Q: What does LAK on r2SCAN geometries give for an In atom (with a share of the trapped electrons; neighbours O at 2.11, 2.12 and 2.21 Å; nearest metal Zn at 2.64 Å; 1.87 Å from the defect) at an O vacancy (charge 0; the missing O was bonded to 2 In and 1 Zn; nearest metals Zn at 1.6 Å, In at 1.9 Å, In at 2.5 Å, Ga at 3.0 Å and Ga at 3.5 Å) in underdense amorphous InGaZnO4 of density 4.75 g/cm³ (remark: such values missed their lab check, which had only other elements; a learned potential made the glass)?
A: The quadrupole coupling C_Q of ¹¹⁵In is -248 MHz and the field-gradient asymmetry η is 0.25.

Task: estimate the binary-encounter-Bethe (BEB) theory on Hartree-Fock orbitals with an ωB97M-V threshold result for gaseous Zn(Me-amd)2 (name: bis(N,N'-dimethylacetamidinato)zinc) (remark: not checked against measurements).
Answer: total electron-impact ionization cross section at 8 eV 0.381 Å², total electron-impact ionization cross section at 10 eV 1.31 Å², total electron-impact ionization cross section at 12 eV 2.38 Å², total electron-impact ionization cross section at 15 eV 4.81 Å², total electron-impact ionization cross section at 20 eV 10.9 Å² and total electron-impact ionization cross section at 30 eV 20.5 Å²

Task: estimate the CCSD(T)//ωB97X-D3(BJ) result for the dissociative attachment process e + SiF2(NH2) → F⁻ + SiF(NH2) in the gas phase (remark: not checked against measurements).
Answer: thermochemical threshold energy at 0 K 1.18 eV

Task: estimate the r2SCAN+rVV10//rev-vdW-DF2 result for the surface reaction CCCCC_ads → CCC_ads + C2_ads over Mo(321) (remark: the same calculation in rev-vdW-DF2 missed its lab check).
Answer: activation barrier from the adsorbed reactant 0.55 eV

Q: What does HSE06 on r2SCAN geometries give for an O atom (bonded to 2 In and 1 Ga; 3.66 Å from the defect) at interstitial H (charge -1; as a hydroxyl; nearest metals Ga at 2.4 Å, Zn at 2.5 Å, In at 3.1 Å, Ga at 3.4 Å and Zn at 3.7 Å) in amorphous In-Ga-Zn oxide (In:Ga:Zn = 1:3:2) (remark: such values missed their lab check; a learned potential made the glass; it may ionize in a larger cell; metals trap two of the electrons, and in HSE06 such forms are almost never as stable as charge +1)?
A: The quadrupole coupling C_Q of ¹⁷O is 4.38 MHz.

Task: estimate the ωB97M-V//ωB97X-D3(BJ) result for the gas-phase dissociative electron attachment e⁻ + Ta(O)Me3 → TaMe3 + O⁻ (remark: not checked against measurements; a ground state's spin is unsure; spin-contaminated).
Answer: thermochemical threshold energy at 0 K 7.07 eV

Task: estimate the PBEsol on HSE06 geometries result for interstitial Al in α-Al2O3 (R-3c) (charge 0, spin 1/2, about C3 symmetry, nucleus: O with 3 Al at 1.75 to 1.80 Å, 2.94 Å from the atom with the most spin, mean of 3 alike) (remark: the state is in doubt; the sign means little, as η is near 1).
Answer: quadrupole coupling eQVzz/h of ¹⁷O -3.11 MHz

Q: What does ωB97M-V//ωB97X-D3(BJ) give for gaseous OsCl (name: osmium monochloride)?
A: The Os 6s share of the extra electron's orbital in the relaxed anion is 68 %, the Os 5d share of the extra electron's orbital in the relaxed anion is 29 % and the root-mean-square radius of the extra electron's orbital in the relaxed anion is 1.8 Å.

Q: What does r²SCAN give for a F–P defect pair (F_i–P_N) in wurtzite GaN (in its lowest form at each charge) (remark: not checked against measurements)?
A: The transition level above valence band (+3/+1) is 0.36 eV, the pressure coefficient of the transition level's height above the valence band (+3/+1) is -15 meV/GPa and the pressure coefficient of the transition level's depth below the conduction band (+3/+1) is 51 meV/GPa.

Task: estimate the transition-state theory on ωB97M-V//r2SCAN+rVV10 result for the etch step (*Ge)(*Si)(*SiCl)SiCl + HCl(g) → (*Ge)(*Si)SiCl2 + *SiHCl (HCl breaking the Si-Si dimer bond; Ge in place of one of the site's Si neighbours) on Si(100)-(2×1), with one Cl on each dimer atom (1.18 nm² cell) (remark: r2SCAN+rVV10 missed its lab check on barriers; a lower path may exist).
Answer: log10 of the rate of crossing the barrier in s⁻¹ (from the gas at 1 Torr, per free site, 25 °C) -26.6, log10 of the rate of crossing the barrier in s⁻¹ (from the gas at 1 Torr, per free site, 250 °C) -14.1, log10 of the rate of crossing the barrier in s⁻¹ (from the gas at 1 Torr, per free site, 600 °C) -7.3 and log10 of the rate constant of crossing the barrier in s⁻¹ (from the adsorbed state, 25 °C) -20.4

Task: estimate the transition-state theory on rev-vdW-DF2//r2SCAN+rVV10 result for the reaction O-H* + Hf(NMe2)4 → O-Hf(NMe2)3* + HNMe2 (Hf(NMe2)4 = tetrakis(dimethylamido)hafnium) at a full inhibitor layer of trichloro(propyl)silane (bound by Si(nPr)Cl3 + H* → SiC3H7Cl2* + HCl; 2.5 per nm²) on amorphous HfO2 with 6.7 OH/nm² (1.19 nm² cell, gas at 10 Pa) (remark: not checked against measurements; a higher saddle may lie on the way; a surface atom is drawn up, over an unknown barrier; an unconfirmed saddle; one patch of a glass that a learned potential made; other bonds change too; the separated products may be too high; with estimated vibrations).
Answer: log10 of the net rate per site in s⁻¹, ignoring competing reactions (150 °C) -22.0, log10 of the net rate per site in s⁻¹, ignoring competing reactions (250 °C) -19.0 and log10 of the net rate per site in s⁻¹, ignoring competing reactions (350 °C) -17.0

Q: What does r2SCAN+rVV10 on rescaled rev-vdW-DF2 geometries give for the Al_Si defect 1.4 Å beneath the Si-terminated MnP-type RhSi(011) surface (axes b < a < c) (remark: the same calculation in rev-vdW-DF2 missed its lab check on pure metals)?
A: The substitution energy (Al taken from solid Al, Si returned to solid Si) is 0.43 eV and the segregation energy (from the like site 4.2 Å deep, negative if this site is favored) is 0.15 eV.

Task: estimate the PBE0-D3(BJ) result for the gas-phase reaction GaMe3(AsH3) → GaMe3 + AsH3 (remark: this method missed its lab check).
Answer: bond dissociation enthalpy at 298 K 25.0 kJ/mol and reaction entropy at 298 K and 1 bar 135 J/(mol K)

Q: What does r2SCAN+rVV10 give for polar orthorhombic (Pca21) Hf0.5Zr0.5O2 with La on 3.12% of the cation sites, Ga on 3.12% of the cation sites and compensating vacancies on 1.56% of the O sites (stress-free, one quasi-random Hf15Zr15LaGaO63 cell)?
A: The density is 8.130 g/cm³ and the effective polar phonon frequency is 302 cm-1.

Task: estimate the ωB97X-D3(BJ) result for the gas-phase protolysis Rh(CH2CHCHCH2)Cp + HCOOH → Rh(CH2CHCHCH2)(HCOO) + CpH.
Answer: Rh-O distance (new bond in the first product) 2.14 Å, Rh-O Mayer bond order (new bond in the first product) 0.78, Hirshfeld charge on the Rh in the first product 0.36 e, H-C distance (new bond in the second product) 1.11 Å and H-C Mayer bond order (new bond in the second product) 0.92

Q: What does harmonic transition-state theory on rev-vdW-DF2 give for the surface reaction CHCCCHCC_ads → CCCHCC_ads + CH_ads over Ru(10-11) (remark: this method missed its lab check on barriers; no saddle, as the path falls straight to the products)?
A: The log10 of the forward rate constant in s⁻¹ (200 °C) is 2.6, the log10 of the forward rate constant in s⁻¹ (300 °C) is 4.4, the log10 of the forward rate constant in s⁻¹ (400 °C) is 5.7 and the log10 of the backward rate constant in s⁻¹ (300 °C, per site at unit coverages) is -0.9.

Q: What does scalar-relativistic MP2 give for a free pair of neutral vanadium and bismuth atoms (lowest electronic state found, head-on collision, by centre-of-mass energy) (remark: not checked against measurements)?
A: The distance of closest approach (at 1000 eV) is 0.657 Å and the distance of closest approach (at 3000 eV) is 0.4709 Å.

Task: estimate the PBE0-D3(BJ)//ωB97X-D3(BJ) result for gaseous RhCp(N2) (name: (cyclopentadienyl)(dinitrogen)rhodium) (remark: not checked against measurements; a ground state's spin is unsure).
Answer: vertical ionization energy 6.78 eV, adiabatic ionization energy 6.53 eV, vertical electron affinity 0.83 eV and adiabatic electron affinity 1.15 eV

Task: estimate the B3LYP-D4/C-PCM result for the fifth transition state in the aqueous cleavage of the Si-O bond of Si(NH2)2(OH)-OSiH3 (a cluster model of silicon oxynitride) by HF with H3O⁺ (3 further explicit waters, etchant at 1 mol/L, its parts already together, associative path; at this point: H transfer).
Answer: Si-O distance (bond to the leaving group) 1.834 Å and magnitude of the imaginary frequency 510 cm-1

Q: What does HSE06 give for a Ge dopant on a Ti site (Ge_Ti) in anatase TiO2 (charge +1, spin 1/2, about Cs symmetry, nucleus: Ti with 6 O at 1.87 to 2.30 Å, 2.3 Å from the atom with the most spin)?
A: The net p spin on the atom (in its PAW sphere) is -0.002 electrons and the net d spin on the atom (in its PAW sphere) is -0.008 electrons.

Task: estimate the r2SCAN+rVV10 result for t-phase (P42/nmc) ZrO2 with Y and Gd dopants on 6.25% and 6.25% of the cation sites and compensating vacancies on 3.12% of the O sublattice (stress-free, one quasi-random Zr28Y2Gd2O62 cell).
Answer: mean Bader charge of Y 2.26 e, mean Bader charge of Zr 2.69 e, mean Bader charge of Gd 2.23 e and mean Bader charge of O -1.36 e

Task: estimate the TASK on r2SCAN geometries result for Al-doped Si3Ge (P-4m2, 2.08% of Si sites substituted, 7.5×10²⁰ cm⁻³) (ordered alloy, periodic array of neutral dopants, site beside 2 Si and 2 Ge, at the undoped r2SCAN lattice, site symmetry mm2, no spin-orbit coupling) (remark: the same calculation in HSE06 missed its lab check; another form is close in energy, and other methods may prefer it).
Answer: calculated change in the band gap on doping (between the host-like band edges) -0.050 eV

Q: What does LDA give for HfO2:Mg (3.12 cat%) in the monoclinic P21/c phase with compensating V_O on 1.56% of sites (clamped to the polar phase's (001) plane at -1% biaxial strain, in its own lowest orientation, one quasi-random Hf31MgO63 cell) (remark: not checked against measurements)?
A: The shortest edge of the pseudocubic cell is 4.925 Å, the middle edge of the pseudocubic cell is 5.122 Å and the longest edge of the pseudocubic cell is 5.254 Å.

Task: estimate the ωB97M(2)//PBE0-D3(BJ) result for the gas-phase reaction BiH2(CF3) → BiH + CHF3 (remark: not checked against measurements; the products need a change of spin).
Answer: activation enthalpy at 298 K (one step) 164.8 kJ/mol

Task: estimate the ωB97M-V//ωB97X-D3(BJ) result for the gas-phase dissociative electron attachment e⁻ + TaCl4(OiPr) → TaCl3(OiPr)⁻ + Cl (remark: not checked against measurements; far from the other functionals; spin-contaminated).
Answer: thermochemical threshold energy at 0 K 2.26 eV

Task: estimate the HSE06 on r2SCAN geometries result for an O atom (bonded to 3 In at 2.03 to 2.19 Å) in amorphous multicomponent oxide with In, Ga and Zn cations in a mole ratio of 10:1:1 (defect-free, quenched sample 3) (remark: such values missed their lab check; a learned potential made the glass).
Answer: quadrupole coupling C_Q of ¹⁷O 3.64 MHz

Q: What does r2SCAN + harmonic transition-state theory give for diffusion of interstitial O in AlTi2C (P63/mmc, no. 194) (in the slowest direction, along [001]) (remark: not checked against measurements; one saddle of the network is mostly a move of host atoms, with an assumed prefactor; reaching this path from the most stable site may cost more)?
A: The log10 of the diffusivity in m²/s (100 °C) is -66.6, the log10 of the diffusivity in m²/s (400 °C) is -39.4, the log10 of the diffusivity in m²/s (800 °C) is -26.9, the activation energy of diffusion (Arrhenius slope at 400 °C) is 4.50 eV and the log10 of the diffusion prefactor D0 in m²/s (400 °C) is -5.7.

Task: estimate the B2GP-PLYP-D3(BJ)//ωB97X-D3(BJ) result for the gas-phase dissociative ionization e⁻ + SnH2(NMe3) → SnH(NMe3)⁺ + H + 2 e⁻ (remark: not checked against measurements).
Answer: thermochemical threshold energy at 0 K 8.45 eV

Q: What does r2SCAN+rVV10 give for wurtzite Al0.75Sc0.25N with B on 8.33% of the cation sites ((0001) film at +2% biaxial strain, one quasi-random Al32Sc12B4N48 cell, single domain) (remark: not checked against measurements)?
A: The elastic constant C11 is 283 GPa, the elastic constant C12 is 124 GPa, the elastic constant C13 is 118 GPa, the elastic constant C33 is 198 GPa and the elastic constant C44 is 113 GPa.

Q: What does PBEsol with a finer k-mesh on r2SCAN+rVV10 geometries give for a shorted capacitor of polar (Pca21) Hf0.5Zr0.5O2 (001) between Ti-ended TiN(111) electrodes (8 cation planes thick, ordered alloy, rock-salt TiN strained to fit the film, abrupt single-domain model, polarization counted from cubic fluorite, with 1 O removed for each outermost cation at its top interface, at the top electrode) (remark: the same calculation in r2SCAN+rVV10 missed its lab check; a band edge is near the Fermi level in r2SCAN+rVV10, so carriers may spill into the film; includes any change in the interface's bonding)?
A: The change in the electron barrier on polarization switching (pointing away from the electrode minus toward it) is 0.71 eV.

Q: What does PBEsol on HSE06 geometries give for a vacancy–C defect pair (v_O–C_O) in ordered Hf0.5Zr0.5O2 (Pc, no. 7) (polar orthorhombic phase, Hf and Zr in alternate (001) planes, charge -1, spin 1/2, on the O site with 1 Hf and 2 Zr at a mean 2.11 Å and the O site with 2 Hf and 2 Zr at a mean 2.19 Å, about C1 symmetry, nucleus: C with 2 Zr at 2.08 to 2.18 Å and 2 Hf at 2.12 to 2.15 Å, part of the defect, 4.43 Å from the atom with the most spin) (remark: this charge is never the stable one)?
A: The isotropic ¹³C hyperfine coupling a is 6.01 MHz, the axial ¹³C hyperfine coupling b (A∥ = a + 2b) is 4.26 MHz and the net spin on the atom (in its Voronoi cell) is 0.060 electrons.

Task: estimate the HSE06 result for Cu in an interstitial position (Cu_i) in wurtzite ZnO (P63mc, no. 186) (charge +1).
Answer: distance from Cu to O (the nearest O) 1.80 Å, stretching force constant between Cu and O (the nearest O) 16.7 eV/Å², distance from Cu to O (the 2nd nearest O) 1.85 Å, stretching force constant between Cu and O (the 2nd nearest O) 12.9 eV/Å², distance from Cu to Zn (the nearest Zn) 2.29 Å and stretching force constant between Cu and Zn (the nearest Zn) 6.9 eV/Å²